Computed values

DFT (LDA) run on Zr2CS MAX phase, neutral point defect V_S, 32-atom supercell finished: density of states N(E) averaged over approximately E_F ± 0.4 eV = 0.283 states/eV per atom
r²SCAN+D3(BJ) run on BeGeAs2 (R3m) finished: density of states N(E) averaged over approximately E_F ± 0.4 eV = 0.041 states/eV per atom
DFT (LDA) run on HfTa2C3 (Immm), neutral Ta vacancy, 30-atom cell finished: density of states N(E) averaged over approximately E_F ± 0.4 eV = 0.241 states/eV per atom
GFN1-xTB (tight binding) run on NbMoSSe3 (P3m1), point defect Ta_Nb (next to 3 S and 3 Se), dopant: Ta, 16.7% (remark: doubtful: it relaxed to a cell whose proportions differ from the given one's by over 8%) finished: density of states N(E) averaged over approximately E_F ± 0.4 eV = 0.509 states/eV per atom
DFT-r2SCAN run on TiNb3Al2C2 (P3m1), neutral point defect V_Nb (site 2 of 3), 32-atom supercell finished: density of states N(E) averaged over approximately E_F ± 0.4 eV = 0.314 states/eV per atom
DFT-r2SCAN run on RuFe2Co2Ni (I4mm) finished: density of states N(E) averaged over approximately E_F ± 0.4 eV = 0.922 states/eV per atom, electron spin polarization in an energy window around E_F = -35.50 %, largest local spin magnetic moment μ_spin = 2.894 Bohr magnetons
optB88-vdW run on Pt2AuAg (P2/m), point defect Ga_Au, dopant: Ga, 12.5% finished: density of states N(E) averaged over approximately E_F ± 0.4 eV = 0.506 states/eV per atom
DFT-PBEsol run on Pt6TaGeSi (P-6) finished: density of states N(E) averaged over approximately E_F ± 0.4 eV = 0.362 states/eV per atom